Simulation summary

Task: estimate the r²SCAN ΔSCF on r²SCAN+rVV10 geometries result for a Br atom (bonded to 3 Ru of the surface; one of 3 alike) of reacted SiBr4 (split into BrSi (on Ru) and 3 × Br (on Ru)) on clean Ru(0001) surface (coverage 0.99 per nm²) (remark: not checked against measurements; other products may be lower).
Answer: ΔBE(Br 3d5/2) vs. Br bonded to Si in SiBr4(g) (adsorbate-free surface work function Φ added) -2.24 eV, Br 3d5/2 CLS in the initial-state approximation, relative to Br bonded to Si in gas-phase SiBr4, after addition of the adsorbate-free slab's work function 0.76 eV and final-state relaxation contribution to the Br 3d5/2 chemical shift from bromine bonded to silicon in the free SiBr4 molecule, vacuum-referenced by adding the adsorbate-free surface's work function -3.00 eV

Task: estimate the r2SCAN result for an O atom (bonded to 3 In at 2.10 to 2.15 Å) (the lower in coupling of 2 such) in amorphous 10:1:1 indium-gallium-zinc oxide (defect-free, quenched sample 2) (remark: such values missed their lab check; a learned potential made the glass).
Answer: C_Q(¹⁷O) 2.10 MHz and electric field gradient asymmetry parameter 0.14

Task: estimate the RPBE on r²SCAN+rVV10 geometries result for tetragonal (P4mm) PbZr0.5Ti0.5O3(001) sandwiched between NiO2-terminated LaNiO3(001) electrodes under short-circuit conditions (17 cation planes thick, ending in PbO, ordered alloy, cubic perovskite LaNiO3 strained to fit the film, abrupt single-domain model) (remark: the same calculation in r2SCAN+rVV10 missed its lab check; the electrode is strained by up to 5.1%; sensitive to spin; carriers spilled into the film in r2SCAN+rVV10, so barriers and fields reflect a pinned band edge, not the interface; includes any change in the interface's bonding).
Answer: change in the interfacial barrier EC − EF on ferroelectric switching (P away from minus toward the electrode) 1.18 eV

Task: estimate the optB88-vdW//rev-vdW-DF2 result for the reaction H2* + Br* → HBr* + H* on Mo(110) precovered with 3.6 Br per nm² (1.12 nm² cell) (remark: not checked against measurements).
Answer: reaction energy E_rxn, non-interacting separate adsorbates 1.37 eV

Task: estimate the HSE06 on r²SCAN+rVV10 geometries result for a free-standing ZrO2 slab (parent phase: polar orthorhombic Pca21, orientation: (011), cation layers: 6) (polar axis c, 1×2 cell, with 1 × (O²⁻ added on the positive face and O²⁻ taken off on the negative face) per 76 Å² cell) (remark: this method missed its lab check; the k-mesh can miss a band edge).
Answer: ionisation energy from the bulk band edge (polarisation's positive face) 7.06 eV and bulk-based ionization potential (IP) of the negative polar face 6.73 eV

Q: What does transition-state theory on ωB97M-V//r²SCAN+rVV10 give for the reaction Ru(tmm)(CO)3 → Ru(tmm)(CO)2* + CO (Ru(tmm)(CO)3 = tricarbonyl(trimethylenemethane)ruthenium) at a full inhibitor layer of acetic acid (bound by AcOH + OH* → C2H3O2* + H2O; 0.7 per nm²) on methylated a-SiO2 representing SiOCH, with surface densities of 2.8 nm⁻² for Si-CH3 and 1.4 nm⁻² for OH (1.45 nm² cell, gas at 10 Pa) (remark: not checked against measurements; an unconfirmed saddle; one patch of a glass that a learned potential made; the slab may have a lower form; with estimated vibrations)?
A: The Arrhenius activation energy for reaction from the adsorbed state (250 °C) is 1.56 eV, the log10(k/s⁻¹) from the adsorbed state at 250 °C is -1.9, the log10 of the reverse rate constant in s⁻¹ at 250 °C is 8.5 and the log10 γ (γ = reaction probability per collision) at 250 °C is -15.2.

Q: What does rev-vdW-DF2 give for the dissociation of adsorbed CNC(CH3)NC into adsorbed CNC(CH2)NC and H on Co(0001)?
A: The length of the breaking C-H bond in the transition state is 1.53 Å, the magnitude of the TS imaginary frequency with the slab atoms held fixed is 982 cm-1, the net Bader charge of the adsorbate at the transition state is -1.34 e and the ZPE difference between transition state and initial state is -0.16 eV.

Task: estimate the PBEsol result for Lu-doped wurtzite AlN with Lu on 16.7% of cation sites ((0001) film at +2% biaxial strain, one quasi-random Al40Lu8N48 cell) (remark: not checked against measurements).
Answer: √(C33^D/ρ) 7.68 km s⁻¹

Q: What does HSE06 on r²SCAN+rVV10 geometries give for α-PbO2-type TiO2 with 1 Sc for Ti and 1 V for Ti in 8 formula units (lowest arrangement found, stress-free) (remark: the same calculation in r2SCAN+rVV10 missed its lab check; these methods wrongly put other TiO2 phases below rutile; the α-PbO2-type cell's phonons weren't tested)?
A: The total-energy difference (this phase minus rutile) is -16.7 meV per formula unit.

Task: estimate the CCSD(T)//PBE0-D3(BJ) result for the gas-phase reaction Pb(NMe2) → Pb + NMe2 (remark: not checked against measurements; spin-orbit coupling is treated only roughly).
Answer: bond dissociation enthalpy, ΔH_298 146.2 kJ/mol

Q: What does ωB97M-V//ωB97X-D3(BJ) give for the gas-phase ion-pair formation e⁻ + BCl2(PH3) → BCl2⁻ + PH3⁺ + e⁻ (remark: not checked against measurements)?
A: The reaction threshold energy from thermochemistry at 0 K is 9.25 eV.

Task: estimate the PBEsol result for tetragonal (P42/nmc) HfO2 with Te on 6.25% of the cation sites (stress-free, one quasi-random Hf30Te2O64 cell) (remark: not checked against measurements; the tetragonal cell is distorted, and is tetragonal only on average).
Answer: calculated energy gap (counting any defect levels) 3.7 eV

Q: What does transition-state theory on optB88-vdW//r²SCAN+rVV10 give for an inhibitor layer of pyridine (bound by pyridine → pyridine*) on amorphous HfO2 with 6.7 OH/nm² (1.19 nm² cell, 0.8 molecules per nm²) (remark: r2SCAN+rVV10 missed its lab check on layers' densities and losses; one patch of a glass that a learned potential made; this layer may not form)?
A: The log10 of the rate coefficient for molecular desorption in s⁻¹ at 150 °C is 1.8, the log10 of the rate coefficient for molecular desorption in s⁻¹ at 250 °C is 4.8, the log10 of the rate coefficient for molecular desorption in s⁻¹ at 350 °C is 6.7 and the log10 of the rate coefficient for molecular desorption in s⁻¹ at 450 °C is 8.1.

Q: What does rev-vdW-DF2 give for B in place of one Ir atom 0.7 Å below the stepped Ir(211) surface (B relaxes off the site)?
A: The height h of B above the top atoms of the bare surface is -1.52 Å, the off-site relaxation distance of boron is 1.09 Å, the shortest d(B–Ir) is 2.08 Å, the atoms-in-molecules (AIM) charge of boron is 0.34 e and the maximum displacement of the host atoms is 0.11 Å.

Q: What does r²SCAN+rVV10//rev-vdW-DF2 give for the dissociation of adsorbed AlF3 into adsorbed AlF2 and F on the Al/Rh-terminated RhAl(110) surface (remark: the same calculation in rev-vdW-DF2 missed its lab check)?
A: The intrinsic activation energy of the surface step, from the adsorbed reactant is 0.72 eV and the transition-state energy relative to the gas-phase reactant is -1.57 eV.

Task: estimate the B2GP-PLYP-D3(BJ)//ωB97X-D3(BJ) result for gaseous In(allyl)Me2 (name: (allyl)dimethylindium) (remark: not checked against measurements).
Answer: ionization energy without geometry relaxation 7.98 eV, adiabatic ionisation potential (AIP) 7.04 eV, adiabatic electron affinity (rearranged anion) 0.45 eV and vertical detachment energy (VDE) of the structurally rearranged anion 1.12 eV

Q: What does r²SCAN-D4//ωB97X-D3(BJ) give for the gas-phase DEA pathway from C2F5Br to F plus a CF2BrCF2⁻ ion consisting of weakly bound subunits (parent molecule: bromopentafluoroethane) (remark: not checked against measurements)?
A: The reaction threshold energy from thermochemistry at 0 K is 2.55 eV.

Task: estimate the HSE06 ΔSCF on r²SCAN+rVV10 geometries result for the amorphous Al2O3 surface at a coverage of 7.2 F atoms per nm² (remark: its lab check passed, but had no case like this; one small patch, and a learned potential made the glass; the surface is metastable, as it has a lower form).
Answer: binding energy Eb of the 1s level of interior oxygen approximately 5 Å deep (with respect to the vacuum level, aligned to one measured peak) 537.72 eV

Q: What does HSE06 (partly with r²SCAN force constants) + T-matrix and Boltzmann transport give for F on As's site in zinc-blende InAs (F-43m) (charge +2, F relaxed off the site, no free-carrier scattering, 1e20 defects/cm³, 300 K, relaxation-time approximation) (remark: the same calculation in r2SCAN missed its lab check on dopants that give free carriers; the defect's scattering is probably a little low)?
A: The cut-off frequency below which phonon modes account for 50% of the lattice heat conduction is 0.74 THz and the phonon MFP Λ at κ_cum/κL = 50% is 300 nm.

Task: estimate the ωB97M-V without VV10//ωB97X-D3(BJ) result for gaseous Sn(vinyl)4 (name: tetravinyltin) (remark: not checked against measurements).
Answer: average static electronic dipole polarizability 20.5 Å³

Q: What does HISS give for V_O with added N near the a-SiO2/a-InGaZnO4 interface (0.7 Å into the amorphous InGaZnO4 from interface 2) (remark: one site in one model; the glass itself may hold the carrier; includes a wider rearrangement of the stack; its depth differs with its charge; the same calculation in HSE06 missed its lab check)?
A: The thermodynamic transition level ε(+3/+2) relative to the valence band maximum of amorphous InGaZnO4 is 0.65 eV.

Task: estimate the RPBE//rev-vdW-DF2 result for Al(CH3)2F on Al-terminated Al3Ti(110) (remark: the same calculation in rev-vdW-DF2 missed its lab check on binding energies; some starts fell apart, so it may be short-lived).
Answer: ΔG_ads (harmonic approximation, 200 °C, 10 Pa) 0.76 eV, ΔG_ads (harmonic approximation, 300 °C, 10 Pa) 1.03 eV and ΔG_ads (harmonic approximation, 400 °C, 10 Pa) 1.30 eV

Q: What does optB88-vdW//rev-vdW-DF2 give for CH3CC/Ti5Si3(0001) with mixed Si/Ti termination (remark: the same calculation in rev-vdW-DF2 missed its lab check; its magnetic state may differ from rev-vdW-DF2's; the program warned about an electronic state)?
A: The formation energy relative to CH4(g) and H2(g) is 1.39 eV.

Task: estimate the HSE06 on r²SCAN geometries result for the 12 In atoms in amorphous In-Ga-Zn oxide (In:Ga:Zn = 1:3:2) (defect-free, quenched sample 1) (remark: such values missed their lab check, which had only other elements; a learned potential made the glass).
Answer: all-site mean magnitude of C_Q (e²qQ/h) for ¹¹⁵In 265 MHz, mean absolute ¹¹⁵In C_Q of the 8 InO5 sites 274 MHz and mean absolute ¹¹⁵In C_Q of the 3 InO6 sites 230 MHz